non-crystalline HfO2 with 6.7 surface OH groups per square nanometer, HfCl4 adsorbed on a full inhibitor layer of butyltrihydroxysilane (bound by Si(nBu)(OH)3 + OH* → SiC4H11O3* + H2O; 4.2 per nm²), less one molecule per cell,, in-plane cell area 1.19 nm², pressure of the gas 10 Pa by transition-state theory on r²SCAN+rVV10 (remark: not checked against measurements; one patch of a glass that a learned potential made; the reference layer relaxed to a lower form; with estimated vibrations) -> base-10 logarithm of the equilibrium fractional coverage of the intact adsorbate at 250 °C, without reactions 0.0
TiN(111) ending in a complete oxygen layer at the would-be nitrogen sites, with every third O atom bonded to H, reaction O-H* + Ru(cymene)(chd) → O-Ru(cymene)(chd·H)* (Ru(cymene)(chd) = (1,3-cyclohexadiene)(p-cymene)ruthenium), slab cell with a surface area of 0.93 nm² by rev-vdW-DF2//r²SCAN+rVV10 (remark: not checked against measurements) -> reaction energy from the separated reactants to the adsorbed products -0.51 eV
α-cristobalite SiO2(101) with 4.9 Si-H per nm², reaction Mo(PhEt)2 → Mo(PhEt)* + PhEt (Mo(PhEt)2 = bis(ethylbenzene)molybdenum), 1.63 nm² cell, gas at 10 Pa by transition-state theory on optB88-vdW//r²SCAN+rVV10 (remark: r2SCAN+rVV10 missed its lab check on sticking probabilities; a lower path may exist; from a constrained structure, not a true saddle; with estimated vibrations) -> activation energy of the reaction from the adsorbed state, from the local Arrhenius slope at 250 °C 2.46 eV, log10[k(250 °C)/s⁻¹] for the adsorbed precursor state reacting -9.9, decadic logarithm of the reaction probability per incident molecule at 250 °C -21.1
clean W(110), triisobutylaluminium adsorbed on a full inhibitor layer of (dimethylamino)trimethylsilane (bound by SiMe3(NMe2) → SiC5H14N* + ½ H2; 2.0 per nm²), less one molecule per cell,, slab cell with a surface area of 1.48 nm² by transition-state theory on r²SCAN+rVV10 (remark: not checked against measurements; with estimated vibrations) -> Arrhenius activation energy for molecular desorption (250 °C) 2.11 eV, log10 of the pre-exponential for desorption of the adsorbed molecule without reaction, in s⁻¹, at 250 °C 20.7, log10 of the molecular desorption rate constant in s⁻¹ at 150 °C -4.4, log10 of the molecular desorption rate constant in s⁻¹ at 250 °C 0.4, log10 of the molecular desorption rate constant in s⁻¹ at 350 °C 3.7
clean Ru(0001), tris(tert-butoxy)(hydroxy)silane adsorbed on a full inhibitor layer of aniline (bound by aniline → C6H6N* + ½ H2; 1.9 per nm²), less one molecule per cell,, slab cell with a surface area of 1.57 nm² by optB88-vdW//r²SCAN+rVV10 (remark: not checked against measurements) -> molecular adsorption energy, E(surface + molecule) − E(surface) − E(molecule) -1.83 eV